- TbAl4 [Imma], (011) surface, ending in half a plane of Al over Al and Al: DFT (r2SCAN) surface energy 1.19 J/m2
- La2ScRhO6 [P21/c], (10-1) surface, ending in 2 O over O: DFT (r2SCAN) surface energy 1.50 J/m2
- C15 Pd2Ca [Fd-3m, no. 227], (100) surface, top layer half a layer of Pd, then Ca: DFT (r2SCAN) surface energy 1.29 J/m2
- HgC4N3H5Cl2 [P21/m], (001) surface, ending in H over C and 2 H: r2SCAN+rVV10 surface energy 0.14 J/m2
- ThCr2Si2-type Ir2CeSi2, (103) surface, top layer Ir, then Si, pattern: 1 of 2 that end so: DFT (r2SCAN) surface energy 1.68 J/m2
- calcium nickel manganese oxide Ca3NiMnO6 [R-3c, no. 167], (11-20) surface, top layer 2 Ca, then 2 O: r2SCAN+U surface energy 1.21 J/m2
- barium iridium silicide BaIrSi [P4/nmm, no. 129], (001) surface, top layer Ba, then Si: r2SCAN+rVV10 surface energy 0.32 J/m2
- bismuth zinc vanadium oxide BiZn2VO6 [P-1, no. 2], (100) surface, top layer O, then O and O: DFT (r2SCAN) surface energy 0.59 J/m2
- mercury indium telluride HgIn4Te3 [Pmn2_1, no. 31], (010) surface, top layer 2 In, then Hg: r2SCAN+rVV10 surface energy 0.34 J/m2
- Cs2TeO4 (cesium tellurate) [Pnma, no. 62], (001) surface, top layer O, then CsTeO: DFT (r2SCAN) surface energy 0.32 J/m2
- BaZn13 intermetallic [Fm-3c, no. 226], (110) surface, top layer half a layer of BaZn, then Zn: DFT (r2SCAN) surface energy 1.08 J/m2
- Ru3Si [P4/mmm], (102) surface, ending in Ru over RuSi: DFT (r2SCAN) surface energy 2.23 J/m2
- CsSbSe2 [P2_1/c, no. 14], (010) surface, top layer half a layer of Se, then Sb, Se, Cs, Cs, Se, Sb, 2 Se and Sb: r2SCAN+rVV10 surface energy 0.30 J/m2
- La3MgO [Pm-3m], (110) surface, ending in half a plane of La over LaMgO: r2SCAN+rVV10 surface energy 1.24 J/m2
- calcium lanthanum aluminum oxide CaLaAl3O7 [P2_1, no. 4], (100) surface, top layer Ca, then half a layer of La and 2 O: DFT (r2SCAN) surface energy 1.44 J/m2
- barium silver sulfide BaAg2S2 [P-3m1, no. 164], (10-12) surface, top layer S, then Ag: DFT (r2SCAN) surface energy 0.38 J/m2
- La5Si3O13 [P63/m], (0001) surface, ending in La over 3 O: DFT (r2SCAN) surface energy 0.74 J/m2
- In2Se3 (indium(III) selenide) [Cc, no. 9], (010) surface, top layer InSe2, then Se: r2SCAN+rVV10 surface energy 0.48 J/m2
- Nb8Ru [I4/mmm], (101) surface, ending in 3 Nb over Nb2Ru: DFT (r2SCAN) surface energy 2.62 J/m2
- nickel iron oxide Ni2FeO4 [Fd-3m, no. 227], (111) surface, top layer half a layer of Ni, then Fe: DFT (r2SCAN) surface energy 1.76 J/m2
- calcium cadmium phosphide CaCd2P2 [P-3m1, no. 164], (0001) surface, top layer Cd, then P: DFT (r2SCAN) surface energy 0.53 J/m2
- PdAl2 intermetallic [Fm-3m, no. 225], (110) surface, top layer half a layer of PdAl2, then PdAl2: DFT (r2SCAN) surface energy 1.47 J/m2
- AsPO5 [P2_12_12_1, no. 19], (001) surface, top layer 2 O, then As: DFT (r2SCAN) surface energy 0.82 J/m2
- barium copper telluride BaCu2Te2 [Pnma, no. 62], (100) surface, top layer Ba, then Te: r2SCAN+rVV10 surface energy 0.67 J/m2
- Ta2Si [I4/mcm], (101) surface, ending in Ta over Si: DFT (r2SCAN) surface energy 2.78 J/m2
- D03 AlCu3, (111) surface, top layer half a layer of Cu, then Cu and Al: DFT (r2SCAN) surface energy 1.84 J/m2
- YIrO4 [P21/c], (001) surface, ending in O over Y: DFT (r2SCAN) surface energy 1.30 J/m2
- SrRh2B2 [Fddd], (010) surface, ending in B over SrRh2: DFT (r2SCAN) surface energy 1.63 J/m2
- CdS [P63mc], (11-20) surface, ending in CdS over CdS: r2SCAN+rVV10 surface energy 0.57 J/m2
- CrLaTeO6 [P-31c, no. 163], (10-12) surface, top layer 2 O, then 2 O and CrTe: r2SCAN+U surface energy 1.18 J/m2
- titanium aluminum nitride Ti2AlN [R-3m, no. 166], (10-11) surface, top layer half a layer of Al, then Ti: DFT (r2SCAN) surface energy 2.14 J/m2
- scandium gold aluminum germanide ScAuAl4Ge2 [R-3m, no. 166], (10-14) surface, top layer Al, then Al and Ge: DFT (r2SCAN) surface energy 0.88 J/m2